First-principles data

Sr2OF2 (space group Cmmm) by r²SCAN → volume per atom 17 Å^3/atom
GeSc2SeTe3 (space group Imm2), -3.6% biaxial strain in the (001) plane by PBEsol+SOC (remark: doubtful: the gap is so narrow that the bands may be crossed or inverted) → calculated band gap Eg 0.0 eV
MoCrC2 (space group P-3m1) by LAK → enthalpy of formation 0.3 eV/atom
AgAu4 (space group C2/m), +0.5% uniaxial strain along [010] by PBE → density of states within about 0.2 eV of the Fermi energy 0.273 states/eV per atom